Calculated properties

effective-mass theory with HSE06 parameters and dopant level gives Be-doped GaP (2×10¹³ cm⁻³) under +0.55% strain (remark: the next with an even envelope) an energy difference between the ground state and the next level of 31.6 meV.
VASP (r2SCAN) gives strained Si (ε = +0.1%) doped to N_Ga = 3 × 10¹³ cm⁻³ (remark: the next with an even envelope) an energy difference between the ground state and the next level of 6.77 meV.
effective-mass theory with HSE06 parameters and dopant level gives InP doped with carbon to a concentration of 2×10¹⁴ cm⁻³ at a strain of +0.6% (remark: the next with an even envelope) an energy difference between the ground state and the next level of 27.3 meV.
VASP (PBEsol) predicts that strained Si (ε = −0.31%) doped to N_B = 1 × 10¹³ cm⁻³ (remark: the next with an even envelope) has an energy difference between the ground state and the next level of 12.1 meV.
effective-mass theory with HSE06 parameters and dopant level predicts that Ge-doped GaAs (2×10¹³ cm⁻³) under +0.4% strain (remark: the next with an even envelope) has an energy difference between the ground state and the next level of 17.2 meV.
effective-mass theory with HSE06 parameters and dopant level predicts that strained Si (ε = +0.33%) doped to N_Al = 4 × 10¹³ cm⁻³ (remark: the next with an even envelope) has an energy difference between the ground state and the next level of 24.1 meV.
VASP (r2SCAN) gives InP doped with cadmium to 1 × 10¹⁵ cm⁻³ (remark: the next with an even envelope) an energy difference between the ground state and the next level of 0 meV.
VASP (r2SCAN) gives GaAs with 1×10¹³ cm⁻³ Si (remark: the next with an even envelope) an energy difference between the ground state and the next level of 0 meV.
effective-mass theory with HSE06 parameters and dopant level predicts that SiC with 1×10¹⁶ cm⁻³ P at +0.6% strain (remark: the next with an even envelope) has an energy difference between the ground state and the next level of 31.8 meV.
VASP (r2SCAN) gives InP containing 1×10¹⁶ beryllium atoms/cm³ at a strain of −0.4% (remark: the next with an even envelope) an energy difference between the ground state and the next level of 13.7 meV.
VASP (r2SCAN) gives strained Si (ε = −0.1%) doped to N_Sb = 1 × 10¹³ cm⁻³ (remark: the next with an even envelope) an energy difference between the ground state and the next level of 6.32 meV.